Relaxed structures from a DFT study of N on O's site in SnO2 (P42/mnm)

They can include metastable forms and reference structures, such as a clean host or a free molecule. Learned potentials proposed many of the starting structures, and made any amorphous part.

A periodic cell (NO79Sn40, net moment 1 μB), relaxed in HSE06:
120
Lattice="9.5191 -4.7596 -6.4013 -4.7596 -9.5191 6.4013 -9.5191 4.7596 -6.4013" pbc="T T T"
O 0.906 -0.945 -11.193
O 1.468 -3.304 -9.6
O -1.463 -1.461 -9.602
Sn 0.002 0 -9.601
O -3.308 1.46 -9.599
O -3.841 -5.675 -7.998
O -0.916 -3.831 -8.005
O 3.84 -3.837 -8.001
Sn -2.379 -2.379 -8.001
Sn 2.385 -2.376 -8.001
O -3.839 -0.922 -8.001
O 0.922 -0.925 -8.001
O -5.681 0.923 -7.999
N -3.316 -8.077 -6.401
O -1.435 -6.194 -6.401
O 3.302 -6.217 -6.401
Sn 0.01 -4.75 -6.401
Sn 4.759 -4.761 -6.401
Sn -4.766 -4.748 -6.401
O -3.303 -3.298 -6.401
O 1.465 -3.298 -6.401
O 6.215 -3.303 -6.401
O -6.217 -1.459 -6.401
O -1.458 -1.459 -6.401
Sn -4.76 -0.002 -6.401
Sn 0 -0.004 -6.401
O -8.06 1.458 -6.401
O -3.303 1.456 -6.401
O -5.704 -8.615 -4.792
O -0.911 -8.598 -4.803
O 3.835 -8.599 -4.8
Sn 7.127 -7.15 -4.793
Sn -7.142 -7.144 -4.8
Sn -2.358 -7.118 -4.782
Sn 2.381 -7.137 -4.799
O -3.841 -5.675 -4.804
O 0.928 -5.676 -4.797
O 5.677 -5.685 -4.799
O -5.689 -3.838 -4.8
O -0.916 -3.831 -4.797
O 3.84 -3.837 -4.801
Sn -7.142 -2.377 -4.801
Sn -2.379 -2.379 -4.801
Sn 2.385 -2.376 -4.8
O -8.597 -0.918 -4.802
O -3.839 -0.922 -4.8
O 0.922 -0.925 -4.801
O -5.681 0.924 -4.803
Sn -7.139 2.38 -4.8
O -1.455 -10.975 -3.201
Sn 0.004 -9.52 -3.2
Sn 4.753 -9.522 -3.2
O -3.298 -8.059 -3.187
O 1.458 -8.059 -3.2
O 6.212 -8.066 -3.194
O -6.218 -6.223 -3.2
O -1.452 -6.21 -3.189
O 3.302 -6.217 -3.198
Sn -9.515 -4.761 -3.2
Sn -4.766 -4.763 -3.201
Sn 0.007 -4.751 -3.199
Sn 4.758 -4.759 -3.199
O -8.061 -3.3 -3.2
O -3.308 -3.307 -3.206
O 1.468 -3.304 -3.202
O -10.971 -1.451 -3.211
O -6.217 -1.457 -3.202
O -1.463 -1.461 -3.2
Sn -9.512 0.008 -3.201
Sn -4.761 0.001 -3.201
Sn 0.002 0 -3.201
O -3.308 1.46 -3.202
Sn 2.377 -11.904 -1.601
O 0.926 -10.44 -1.598
O -5.683 -8.602 -1.599
O -0.918 -8.596 -1.6
O 3.83 -8.598 -1.6
Sn -7.139 -7.145 -1.6
Sn -2.383 -7.142 -1.595
Sn 2.377 -7.136 -1.6
O -8.593 -5.685 -1.6
O -3.839 -5.681 -1.6
O 0.922 -5.677 -1.598
O -10.431 -3.838 -1.597
O -5.684 -3.839 -1.601
O -0.923 -3.837 -1.6
Sn -11.877 -2.359 -1.618
Sn -7.138 -2.377 -1.601
Sn -2.393 -2.391 -1.607
Sn 2.381 -2.38 -1.6
O -8.591 -0.917 -1.603
O -3.842 -0.925 -1.601
O 0.907 -0.945 -1.608
O -1.454 -10.974 0
O 3.313 -10.99 0
Sn 0.002 -9.517 0.001
O -3.303 -8.065 0.001
O 1.457 -8.058 0.001
O -10.985 -6.203 0.001
O -6.218 -6.222 0
O -1.459 -6.218 0
Sn -9.505 -4.763 0.001
Sn -4.764 -4.763 0.001
Sn -0.002 -4.757 0.001
O -8.056 -3.301 0.001
O -3.308 -3.308 0.001
O -1.48 -1.477 0.001
Sn -0.042 -0.043 0.001
O 0.926 -10.44 1.6
O -5.683 -8.602 1.6
O -0.918 -8.596 1.601
Sn -7.138 -7.145 1.601
Sn -2.383 -7.142 1.596
O -8.592 -5.685 1.602
O -3.839 -5.681 1.601
O -0.923 -3.837 1.601
O -1.455 -10.975 3.202
O -3.298 -8.059 3.188
O -6.218 -6.223 3.201
O -5.704 -8.615 4.793

A periodic cell (NO79Sn40, charge -1), relaxed in HSE06:
120
Lattice="9.5191 -4.7596 -6.4013 -4.7596 -9.5191 6.4013 -9.5191 4.7596 -6.4013" pbc="T T T"
O 0.889 -0.972 -11.171
O 1.463 -3.323 -9.599
O -1.465 -1.457 -9.589
Sn -0.003 -0.003 -9.598
O -3.315 1.468 -9.595
O -3.829 -5.632 -8.026
O -0.913 -3.823 -8.008
O 3.837 -3.839 -8.002
Sn -2.385 -2.383 -8.003
Sn 2.375 -2.386 -8.004
O -3.843 -0.92 -8
O 0.916 -0.932 -7.995
O -5.687 0.923 -8.003
Sn -4.716 -9.477 -6.402
N -3.304 -8.063 -6.402
O -1.424 -6.186 -6.402
O 3.307 -6.216 -6.402
Sn -4.748 -4.777 -6.402
Sn -0.003 -4.762 -6.402
Sn 4.762 -4.757 -6.402
O -3.306 -3.295 -6.402
O 1.461 -3.309 -6.402
O 6.208 -3.293 -6.402
O -1.465 -1.456 -6.402
O -6.227 -1.446 -6.402
Sn -4.763 0.007 -6.402
Sn -0.002 -0.001 -6.402
O -8.058 1.442 -6.402
O -3.3 1.456 -6.402
O -5.728 -8.629 -4.77
O -0.875 -8.593 -4.779
O 3.84 -8.591 -4.807
Sn -2.412 -7.173 -4.835
Sn -7.133 -7.148 -4.798
Sn 2.378 -7.138 -4.802
Sn 7.158 -7.119 -4.806
O 0.937 -5.674 -4.797
O 5.685 -5.672 -4.802
O -3.828 -5.632 -4.778
O -5.686 -3.83 -4.81
O -0.913 -3.823 -4.797
O 3.837 -3.839 -4.803
Sn -7.138 -2.38 -4.804
Sn -2.385 -2.383 -4.802
Sn 2.375 -2.386 -4.801
O -8.606 -0.931 -4.8
O -3.843 -0.92 -4.805
O 0.916 -0.932 -4.81
O -5.687 0.923 -4.802
Sn -7.152 2.379 -4.798
O -1.455 -10.985 -3.197
Sn 0.011 -9.527 -3.202
Sn 4.759 -9.504 -3.203
O -3.311 -8.071 -3.175
O 1.474 -8.068 -3.198
O 6.213 -8.041 -3.214
O -6.218 -6.211 -3.199
O -1.469 -6.231 -3.219
O 3.306 -6.217 -3.201
Sn -9.508 -4.768 -3.202
Sn -0.013 -4.773 -3.207
Sn 4.759 -4.756 -3.2
Sn -4.76 -4.744 -3.2
O -8.045 -3.308 -3.206
O -3.306 -3.281 -3.189
O 1.463 -3.323 -3.206
O -10.988 -1.472 -3.184
O -6.213 -1.457 -3.202
O -1.465 -1.457 -3.215
Sn -9.532 -0.013 -3.197
Sn -4.761 0.003 -3.203
Sn -0.003 -0.003 -3.206
O -3.315 1.468 -3.21
Sn 2.386 -11.908 -1.605
O 0.928 -10.445 -1.599
O -5.689 -8.601 -1.594
O -0.915 -8.601 -1.6
O 3.833 -8.589 -1.594
Sn -7.136 -7.136 -1.598
Sn -2.379 -7.142 -1.609
Sn 2.381 -7.139 -1.6
O -8.592 -5.689 -1.592
O -3.833 -5.672 -1.599
O 0.913 -5.691 -1.603
O -10.394 -3.834 -1.625
O -5.679 -3.832 -1.597
O -0.924 -3.842 -1.603
Sn -11.931 -2.413 -1.568
Sn -7.142 -2.378 -1.601
Sn -2.362 -2.359 -1.598
Sn 2.367 -2.381 -1.605
O 0.889 -0.972 -1.633
O -8.582 -0.914 -1.606
O -3.834 -0.913 -1.601
O -1.458 -10.983 -0.001
O 3.301 -10.983 -0.001
Sn 0.001 -9.523 -0.001
O -3.3 -8.062 -0.001
O 1.455 -8.06 -0.001
O -10.985 -6.224 -0.001
O -6.206 -6.217 -0.001
O -1.459 -6.221 -0.001
Sn -4.747 -4.753 -0.001
Sn -0.003 -4.763 -0.001
Sn -9.537 -4.75 -0.001
O -8.053 -3.303 -0.001
O -3.293 -3.286 -0.001
O -1.437 -1.441 -0.001
O 0.928 -10.445 1.597
O -5.688 -8.601 1.592
O -0.915 -8.601 1.598
Sn -7.136 -7.136 1.596
Sn -2.379 -7.142 1.607
O -8.592 -5.689 1.591
O -3.833 -5.672 1.597
O -0.924 -3.842 1.601
O -1.455 -10.984 3.195
O -3.31 -8.071 3.173
O -6.218 -6.211 3.196
O -5.728 -8.629 4.768
